{"compound": "methyl-terminated amorphous SiO₂ with residual OH (2.8 Si-CH₃ and 1.4 OH per nm²), a model of SiOCH", "system": "reaction O-H* + Ta(NtBu)(NMe2)3 → O-Ta(NHtBu)(NMe2)3* (Ta(NtBu)(NMe2)3 = (tert-butylimido)tris(dimethylamido)tantalum) at a full inhibitor layer of (dimethylamino)trimethylsilane (bound by SiMe3(NMe2) + H* → SiC3H9* + C2H7N; 0.7 per nm²), A = 1.45 nm² per cell", "method": "ωB97M-V//r2SCAN+rVV10", "remark": "not checked against measurements; one patch of a glass that a learned potential made; the slab may have a lower form", "transition-state energy (relative to the separated reactants) [eV]": 0.01, "activation barrier (from the adsorbed state) [eV]": 1.08, "shift of the transition-state energy by the inhibitor (inhibited less uninhibited surface, each at its best site) [eV]": 0.76, "reaction energy (from the separated reactants to the adsorbed products) [eV]": -1.60}
{"compound": "a-Si₃N₄ slab terminated by NH₂ (4.3 nm⁻²) and NH (4.3 nm⁻²)", "system": "reaction N-H* + Hf(NMe2)4 → N-Hf(NMe2)3* + HNMe2 (Hf(NMe2)4 = tetrakis(dimethylamido)hafnium) at a full inhibitor layer of trichloro(propyl)silane (bound by Si(nPr)Cl3 + H* → SiC3H7Cl2* + HCl; 2.6 per nm²), less one molecule per cell,, A = 1.16 nm² per cell", "method": "optB88-vdW//r2SCAN+rVV10", "remark": "not checked against measurements; its edge-sharing tetrahedra may be unusually reactive; one patch of a glass that a learned potential made; the slab has a lower form", "transition-state energy (relative to the separated reactants) [eV]": 0.32, "activation barrier (from the adsorbed state) [eV]": 1.18, "shift of the transition-state energy by the inhibitor (inhibited less uninhibited surface, each at its best site) [eV]": 1.26, "reaction energy (from the separated reactants to the adsorbed products) [eV]": 0.05, "reaction energy (from the separated reactants to the separated products) [eV]": 0.04}
{"compound": "bare Ru(0001)", "system": "reaction Hf(MeCp)2Me(OMe) → Hf(MeCp)2(OMe)* + Me* (Hf(MeCp)2Me(OMe) = methoxo(methyl)bis(methylcyclopentadienyl)hafnium) at a full inhibitor layer of trimethoxy(propyl)silane (bound by Si(nPr)(OMe)3 → SiC6H15O3* + ½ H2; 1.9 per nm²), 1.57 nm² cell", "method": "r2SCAN+rVV10", "remark": "not checked against measurements; an unconfirmed saddle", "transition-state energy (relative to the separated reactants) [eV]": 1.44, "activation barrier (from the adsorbed state) [eV]": 2.25, "shift of the transition-state energy by the inhibitor (inhibited less uninhibited surface, each at its best site) [eV]": 3.15}
{"compound": "bare W(110) surface", "system": "reaction Ru(tmm)(CO)3 → Ru(tmm)(CO)2* + CO* (Ru(tmm)(CO)3 = tricarbonyl(trimethylenemethane)ruthenium), A = 1.13 nm² per cell", "method": "r2SCAN+rVV10", "remark": "this method missed its lab check on barriers", "transition-state energy (relative to the separated reactants) [eV]": -5.73}